Task: estimate the rVV10 result for YMgNS [R-3m].
Answer: formation energy -1.3 eV per atom

Task: estimate the DFT-r2SCAN result for La2AgCu [Fm-3m].
Answer: formation energy -0.2 eV per atom

Q: What does BEEF-vdW give for GaMo [Cmcm]?
A: The formation energy is 0.1 eV per atom.

Q: What does DFT (LDA) give for AlGa₂AuSc₃Ge₂ [Amm2] (remark: doubtful: it includes the strain energy of another functional's geometry)?
A: The formation energy is -0.7 eV per atom.

Task: estimate the RPA@r²SCAN result for ZrSe [P63mc] (remark: doubtful: it includes the strain energy of another functional's geometry).
Answer: formation energy -0.9 eV per atom

Q: What does PET-MAD-S 1.6 (machine-learned potential) give for CdK₂Te₂ [Ibam]?
A: The formation energy is -1.1 eV per atom.

Task: estimate the r²SCAN+rVV10 result for Zn3NCl2I [Pm].
Answer: formation energy -0.8 eV per atom

Q: What does DFT-r2SCAN give for AlInCu₂TeSe₃ [P1]?
A: The formation energy is -0.6 eV per atom.